First-principles data

tetragonal Ba-Rh-Ir-Sn compound BaRhIrSn$_2$ [P4/nmm] | DFT (r2SCAN) | volume per atom 23 Å³/atom
Ta2Ga3 [C2/m] | DFT (r2SCAN) | volume per atom 16 Å³/atom
triclinic CoTi$_3$V$_2$(PO$_4$)$_6$ [P1] | r²SCAN+U | volume per atom 12 Å³/atom
monoclinic Co$_4$BP$_3$ [Pm] | DFT (r2SCAN) | volume per atom 10 Å³/atom